Simulation summary

Q: What does PBEsol ΔSCF on HSE06 geometries give for a Si atom (bonded to 4 Si at 2.35 to 2.51 Å; 4.2 Å from the defect's centre; 6.7 Å into the Si from the interface) at interstitial H (charge -1; 9.1 Å into the Si from the interface) in a stack of Si(001) with an overlayer of SiO<sub>2</sub> (model 2) (remark: atoms' shifts narrowly missed their lab check; one small model of the interface; the frozen core made Si's shifts 12% too large in test molecules)?
A: The Si 2p core-level shift (CLS) referenced to the same atom in the defect-free cell is -0.61 eV, the initial-state part of the defect-induced Si 2p BE shift (same atom, with vs. without the defect) is -0.52 eV and the Si 2p chemical shift due to final-state effects, relative to the same atom in the defect-free system is -0.09 eV.